DFT results

According to PBEsol ΔSCF on r2SCAN+rVV10 geometries, an N atom (in C7H10NZr; bonded to 2 C and Zr, and to Zr of the surface) of the adsorbed product of the step O-Zr(C5H5)(NMe2)2* → O-Zr(C5H5)(NMeCH2)* + HNMe2 (earlier: ZrCp(NMe2)3 binds at O-H and loses NMe2 as HNMe2) on hydroxylated monoclinic ZrO2(-111), with 4.5 bridging OH per nm² (coverage 0.75 per nm²) (remark: its lab check passed, but had no case like this; the product may have lower forms) has a core-level N 1s binding energy (from the vacuum level of the adsorbate-free surface, calibrated to one measured line) of 402.46 eV. According to HSE06 ΔSCF on r2SCAN+rVV10 geometries, an N atom (in C8H26N4Zr; bonded to H, 2 C and Zr; donating an H bond to O; one of 2 alike) of reacted Zr(NMe2)4 (turned into C8H26N4Zr (with H2 from the slab, on O)) on hydroxyl-covered monoclinic HfO2(001) with a bridging OH density of 7.6 × 10¹⁴ cm⁻² (adsorbed at a surface density of 0.95 × 10¹⁴ per cm²) (remark: its lab check passed, but had no case like this; other products may be lower) has a core-level N 1s binding energy (from the vacuum level of the adsorbate-free surface, calibrated to one measured line) of 404.66 eV. According to PBEsol ΔSCF on r2SCAN+rVV10 geometries, an N atom (in C12H29N3Ta; bonded to C and Ta) of the adsorbed product of the step N-H* + Ta(NtBu)(NEt2)3 → N-Ta(NtBu)(NEt2)2* + HNEt2 on β-Si3N4(0001) with 6.0 NH2 and 6.0 NH per nm² (coverage 0.67 per nm²) (remark: its lab check passed, but had no case like this; the product may have lower forms) has a core-level N 1s binding energy (from the vacuum level of the adsorbate-free surface, calibrated to one measured line) of 400.99 eV and a core-level N 1s binding-energy shift (relative to the substrate's own line) of 0.43 eV.